DFT results

| Compound | Symmetry | Functional | Average volume per atom [A^3/atom] |
|---|---|---|---|
| Ag3Al | I4/mmm | LDA | 15.7 |